{"formula": "trigonal PdPtTe₂", "sg": "P-3m1", "case": "1/1 SL", "xc": "PBEsol", "cell volume per atom [Å³/atom]": 21.2}